| crystal | space group | case | functional | remark | result |
|---|---|---|---|---|---|
| WSeTe | P-3m1 | sheet, 2 layers | rev-vdW-DF2 | - | mean distance to the nearest neighbour 2.615 Å; height between the outermost atoms 10.16 Å; mean spacing of the layers 6.572 Å |
| zinc silicon nitride(112̄0) surface | R3̄m, #166 | 8.5 Å slab | GGA-PBEsol | - | mean distance to the nearest neighbour 1.844 Å; distance between the film's outermost nuclei 7.770 Å; shortest distance between two atoms 1.729 Å |
| aluminium orthophosphate(001) surface | P2₁, #4 | 9.0 Å slab | GGA-PBE | - | mean distance to the nearest neighbour 1.578 Å; shortest distance between two atoms 1.480 Å |
| CoNiB₂(010) surface | Amm2, #38 | 8.6 Å slab | GGA-PBEsol | - | mean distance to the nearest neighbour 1.914 Å; distance between the film's outermost nuclei 7.097 Å; shortest distance between two atoms 1.746 Å |
| FePtSi₂(001) surface | P2₁, #4 | 9.4 Å slab | GGA-PBE | doubtful | mean distance to the nearest neighbour 2.331 Å; distance between the film's outermost nuclei 8.375 Å; shortest distance between two atoms 2.255 Å |
| MgZn₄Te₅(112̄0) surface | R3m, #160 | 6.5 Å slab | r²SCAN | - | mean distance to the nearest neighbour 2.615 Å; distance between the film's outermost nuclei 4.944 Å; shortest distance between two atoms 2.580 Å |
| InAlSb₂(112̄0) surface | R3m, #160 | 8.9 Å slab | LDA | - | mean distance to the nearest neighbour 2.684 Å; distance between the film's outermost nuclei 7.553 Å; shortest distance between two atoms 2.643 Å |
| NiAu | P4/mmm | (110) surface, 10.4 Å film | GGA-PBE | - | mean distance to the nearest neighbour 2.631 Å; distance between the film's outermost nuclei 8.392 Å; shortest distance between two atoms 2.590 Å |
| trirutile magnesium ditantalate(001) surface | - | 13.9 Å slab | GGA-PBE | - | mean distance to the nearest neighbour 1.937 Å; distance between the film's outermost nuclei 13.25 Å; shortest distance between two atoms 1.862 Å |
| zinc-blende indium mononitride(110) surface | - | 3.5 Å slab | GGA-PBEsol | - | mean distance to the nearest neighbour 2.049 Å; distance between the film's outermost nuclei 1.823 Å; shortest distance between two atoms 2.049 Å |
| NbTiO₄(010) surface | Cmmm, #65 | 10.2 Å slab | GGA-PBE | - | mean distance to the nearest neighbour 1.946 Å; distance between the film's outermost nuclei 9.412 Å; shortest distance between two atoms 1.833 Å |
| CdHgS₂(112̄0) surface | P3m1, #156 | 8.4 Å slab | GGA-PBE | - | mean distance to the nearest neighbour 2.509 Å; distance between the film's outermost nuclei 6.660 Å; shortest distance between two atoms 2.467 Å |
| TiTaCN(112̄0) surface | R3m, #160 | 7.7 Å slab | GGA-PBEsol | - | mean distance to the nearest neighbour 2.069 Å; distance between the film's outermost nuclei 6.201 Å; shortest distance between two atoms 1.995 Å |
| hexagonal molybdenum monophosphide(112̄0) surface | - | 9.6 Å slab | GGA-PBEsol | - | mean distance to the nearest neighbour 2.406 Å; distance between the film's outermost nuclei 8.288 Å; shortest distance between two atoms 2.358 Å |
| TiTaAl₄(010) surface | Amm2, #38 | 7.9 Å slab | GGA-PBE | - | mean distance to the nearest neighbour 2.754 Å; distance between the film's outermost nuclei 6.238 Å; shortest distance between two atoms 2.693 Å |
| molybdenum sulfoselenide | P3̄m1, #164 | 2D sheet, number of layers: 1 | PBE+D3(BJ) | - | mean distance to the nearest neighbour 2.447 Å; height between the outermost atoms 3.245 Å; lattice constant a 3.216 Å |